First-principles data

Crystal & Symmetry & System & Theory & Remark & Result \\
\hline
elementary step CHCCHCC* → CCCHCC* + H* on the ScSi(010) surface & - & - & non-spin-polarized r2SCAN+rVV10//rev-vdW-DF2 in VASP & the same calculation in rev-vdW-DF2 missed its lab check; these minima needn't be the lowest & forward barrier height from the neighbouring reactant-side minimum to the transition state 0.990 eV; reverse activation energy relative to the adjacent product-side local minimum 0.194 eV \\
α-Al2O3 & R-3c & Si on Al's site, net spin 1 μB at charge 0 and 0 μB at charge -1, in a metastable form at charge -1 & DD-r2SCAN & one charge is never the lowest (negative U); such values missed their lab check & PL FWHM (0 K, hole capture, initial charge -1) 0.89 eV \\
bare WC(0001), ending in W & - & ordered monolayer of the amine C12H27N (R-NH2 → RNH2*, R = dodecyl), 3.9 molecules per nm², 2 per cell & r2SCAN+rVV10 on rev-vdW-DF2 geometries & not checked against measurements & energy of reaction per attached molecule starting from the unfunctionalised substrate and the gas (negative if downhill) -2.14 eV; substrate work function before coating 5.15 eV \\
dissociation of adsorbed Co(CO)3(NO) into adsorbed Co(CO)3 and NO on Si-terminated CoSi2(111) with 5.4 preadsorbed N atoms per nm² & - & 1.12 nm² cell & r2SCAN+rVV10//rev-vdW-DF2 & the same calculation in rev-vdW-DF2 missed its lab check on clean surfaces' barriers; the layer has a lower arrangement that the search missed; the barrier may be too high, as the path starts above the reactants' lowest state; the saddle has no imaginary mode on a rigid slab; the surface itself rearranges; the layer rearranges into a higher form than its reference, and a lower one may exist; may include a further rebuilding of the surface; the layer is metastable; the clean surface's value is doubtful; it binds differently on the clean surface & ΔE_TS relative to the clean surface (gas-phase reference for both) -1.38 eV \\
RuSi & Pm-3m & V on Si's site & PBEsol on r2SCAN geometries & not checked against measurements; the lone guest isn't fully relaxed; a moment differs between the k-meshes & dissolution energy of V with elemental bulk V and Si as reference states 0.79 eV \\
amorphous In-Ga mixed oxide with a molar In-to-Ga ratio of 3:1 & - & O atom (neighbours In at 2.14 Å (which has 5 O), In at 2.21 Å (5 O), In at 2.27 Å (5 O), In at 2.31 Å (6 O)), defect-free, quenched sample 6, 1 eV broadening, energy scale calibrated to ZnO's measured peak & r2SCAN with half a core hole & not checked against measurements; a learned potential made the glass & O K-edge XANES peak height (absolute cross section, peak 1 of 3) 1.26 Mb; peak absorption cross section at the oxygen K edge (2nd peak out of 3) 0.82 Mb; O K-edge NEXAFS cross section at the 3rd of 3 maxima 0.56 Mb \\
protonolysis reaction TiBr4 + CH3C(O)OH → Ti(CH3C(O)O)Br3 + HBr in the gas phase & - & - & ωB97M-V//ωB97X-D3(BJ) & this method missed its lab check on transition metals' reaction enthalpies & 298 K reaction enthalpy 3.6 kJ/mol; Gibbs free energy of reaction at 100 °C and 1 bar 7.1 kJ/mol; Gibbs free energy of reaction at 200 °C and 1 bar 8.1 kJ/mol; Gibbs free energy of reaction at 300 °C and 1 bar 9.0 kJ/mol; Gibbs free energy of reaction at 400 °C and 1 bar 9.9 kJ/mol \\
gaseous P(SMe)3 & - & name: tris(methanethiolato)phosphine & ωB97M-V//ωB97X-D3(BJ) & not checked against measurements & ionization energy without geometry relaxation 8.34 eV; first adiabatic ionization energy 7.80 eV; adiabatic electron affinity 0.11 eV; VDE (anion) 1.64 eV \\
interstitial O near the interfaces of the Hf0.5Zr0.5O2/SiO2/Si(001) structure & - & 1.5 Å into the amorphous SiO2 from interface 3, the second interface of SiO2 with Hf0.5Zr0.5O2, bonded to 1 O + 1 Si at charge 0, bonded to 2 Si at charge -2 & HISS & one site in one model; not converged with the cell's size; the same calculation in HSE06 missed its lab check & effective electron correlation energy, U_eff, of the defect in charge state -1 -1.32 eV \\
InP (F-43m) with N on 3.12% of the P sites (6.1×10²⁰ cm⁻³) & - & periodic array of neutral dopants, at the undoped r2SCAN+rVV10 lattice, no spin-orbit coupling & TASK on r2SCAN geometries & not checked against measurements & ratio of free-carrier concentration in the host bands to dopant concentration 0.00 \\
shorted FeCAP made of (111)-oriented Pca21 HfO2 and Ru(0001) electrodes & - & 6 cation planes thick, hcp Ru strained to fit the film, abrupt single-domain model, polarization counted from cubic fluorite, with 1/2 O added for each outermost cation at its top interface & RPBE on r2SCAN+rVV10 geometries & not checked against measurements; such voltages were far off in lab checks, mostly with the wrong sign & built-in potential at zero displacement field (top minus bottom electron barrier) 0.40 V \\
hexagonal Ti2AlN & P63/mmc, #194 & vacancy-mediated migration of Ir, on Al's site, paired with a vacancy of Al & r²SCAN & not checked against measurements; activation energies built on it missed their lab check & E_m in the (001) plane 0.97 eV; highest saddle-point energy for solute jumps, relative to the most stable solute–vacancy pair 0.97 eV \\
supported Fe_6 cluster on bare TaC(100) & - & lowest flat-lying form & r2SCAN+rVV10 & - & closest Fe···Fe contact within the cluster 2.37 angstrom; nearest-neighbour distance to surface C 1.90 angstrom; cluster net charge from Bader analysis 0.78 e; sum of the Hirshfeld spin moments of the cluster atoms 17.2 μ_B; adhesion energy from a single-point free-cluster reference at the supported geometry (positive if bound) 13.95 eV \\
pristine Al(111) surface & - & reaction Cu(acac)2 → Cu(acac)* + acac* (dissociative adsorption), 1.10 nm² cell & rev-vdW-DF2//r2SCAN+rVV10 & not checked against measurements & energy of the product relative to the separated reactants -3.46 eV; energy of the product at the best site found, relative to the separated reactants -3.62 eV \\
amorphous In-Ga oxide (In:Ga = 1:2) & - & In atom (bonded to 6 O; 3.31 Å from the defect) at interstitial H (charge -1; as a hydroxyl; nearest metals Ga at 2.3 Å, Ga at 2.5 Å, In at 2.5 Å, Ga at 2.9 Å and In at 3.0 Å) & r²SCAN & not checked against measurements; a learned potential made the glass; metals trap two of the electrons, and in HSE06 such forms are almost never as stable as charge +1; includes a lasting rearrangement of the glass; without the cell's charged background, about 0.2 eV higher per unit of positive charge; with the core hole its sign may differ & initial-state indium 1s core-electron binding energy minus its mean value in the film without defects -0.37 eV; initial-state chemical shift of the In 1s XPS binding energy from the same atom's defect-free value 0.28 eV \\
a-In-Ga-Zn-O (In:Ga:Zn = 1:2:1) containing an H_i defect & - & 171-atom sample no. 8 & r2SCAN + transition-state theory & a learned potential made the glass; the activation energy is too high, to judge by measurements & lg(D / cm² s⁻¹) at 100 °C, Fermi level at E_C, with trapping at charge -1 -20.0; lg(D / cm² s⁻¹) at 200 °C, Fermi level at E_C, with trapping at charge -1 -16.0; lg(D / cm² s⁻¹) at 300 °C, Fermi level at E_C, with trapping at charge -1 -13.4; lg(D / cm² s⁻¹) at 400 °C, Fermi level at E_C, with trapping at charge -1 -11.7 \\
baddeleyite (zirconium(IV) oxide) & - & La–Hf defect pair (La_{Zr}–Hf_{Zr}), charge -1, atom: O with 2 Zr at 2.13 to 2.20 Å, 1 Hf at 2.14 Å and 1 La at 2.33 Å, 2.1 Å from the defect & r2SCAN ΔSCF & such values missed their lab check & O 1s XPS chemical shift vs. the equivalent site in the defect-free crystal -0.25 eV; O 1s BE shift referenced to the mean over O sites in the pristine host -0.03 eV; O 1s initial-state CLS vs. the equivalent site in defect-free bulk -0.34 eV; final-state contribution to the O 1s core-level shift relative to the same site in the perfect crystal 0.09 eV \\
shorted FeCAP made of (001)-oriented Pca21 Hf0.5Zr0.5O2 and W(110) electrodes & - & 8 cation planes thick, ordered alloy, bcc W strained to fit the film, abrupt single-domain model, polarization counted from cubic fluorite, with Mg in place of all the outermost cations and 1 O removed for each outermost cation at its top interface & LDA on r2SCAN+rVV10 geometries & not checked against measurements & change in mean electron barrier of both interfaces on polarization reversal (P_up − P_down) -0.30 eV; net energy change on reversing the polarization from down to up -0.38 J m⁻² \\
β-Si3N4(0001) with 6.0 NH2 and 6.0 NH per nm² & - & band of the Si-N stretch of NH2 bonded to Si (mixed with the motion of the slab's own bonds; 2 modes per cell) at the reacting site after the step N-H* + Ru(EtCp)(dmpd) → N-Ru(EtCp)* + Hdmpd (dmpd = 2,4-dimethylpentadienyl), 1.5 nm² cell & rev-vdW-DF2 & not checked against measurements; the product may have lower forms & infrared band strength per cell for out-of-plane polarisation 15 km/mol \\
shorted metal-ferroelectric-metal structure of Pca2_1 Hf0.5Zr0.5O2(001) with O-terminated RuO2(100) as top and bottom electrodes & - & 8 cation planes thick, ordered alloy, rutile RuO2 strained to fit the film, abrupt single-domain model, polarization counted from cubic fluorite, with 1/2 N added for each outermost cation at its top interface, polarized toward the top interface, planes counted from the interface that the polarization points away from & r2SCAN+rVV10 & not checked against measurements & avg. cation Bader charge, cation plane no. 7 2.66 e; avg. cation Bader charge, cation plane no. 8 2.63 e \\
the gas-phase dissociative ionization e⁻ + SnCl3(O2CH) → SnCl3 + O2CH⁺ (rearranged) + 2 e⁻ & - & - & CCSD(T)//ωB97X-D3(BJ) & not checked against measurements & 0 K thermochemical threshold energy 11.26 eV \\
amorphous In-Zn mixed oxide with a molar In-to-Zn ratio of 1:2 & - & Zn atom (bonded to 4 O; 2.75 Å from the defect) at an O vacancy holding two H (charge +2; as one H on metal and a hydroxyl; the missing O was bonded to 1 In and 3 Zn; nearest metals Zn at 1.7 Å, In at 1.9 Å, Zn at 2.2 Å, Zn at 2.7 Å and In at 3.3 Å) & r²SCAN & not checked against measurements; a learned potential made the glass; without the cell's charged background, about 0.2 eV higher per unit of positive charge; with the core hole its sign may differ & initial-state zinc 1s core-electron binding energy minus its mean value in the film without defects 0.13 eV; initial-state chemical shift of the Zn 1s XPS binding energy from the same atom's defect-free value 0.11 eV \\
gaseous WHF2 & - & name: difluorohydridotungsten & binary-encounter-Bethe (BEB) theory on G0W0 levels//ωB97X-D3(BJ) & not checked against measurements; a ground state's spin is unsure & Maxwellian-averaged ionization rate coefficient at an electron temperature of 2 eV 2.7e-16 m³/s; Maxwellian-averaged ionization rate coefficient at an electron temperature of 3 eV 1.9e-15 m³/s; Maxwellian-averaged ionization rate coefficient at an electron temperature of 5 eV 1.1e-14 m³/s; Maxwellian-averaged ionization rate coefficient at an electron temperature of 10 eV 5.5e-14 m³/s \\
baddeleyite-type hafnium(IV) oxide & - & Ca–C defect pair (Ca_{Hf}–C_{O}), charge -1, spin 1/2, on the O site with 3 Hf at a mean 2.08 Å, about C1 symmetry, nucleus: O with 1 C at 1.47 Å and 3 Hf at 2.19 to 2.23 Å, 1.47 Å from the atom with the most spin & HSE06 & - & ¹⁷O A-tensor eigenvalue of smallest magnitude 0.20 MHz; ¹⁷O HFC principal value A_ii (second largest in magnitude) 2.09 MHz; largest-magnitude principal value of the ¹⁷O hyperfine tensor -32.6 MHz; core contribution to the ¹⁷O Fermi contact term 7.84 MHz \\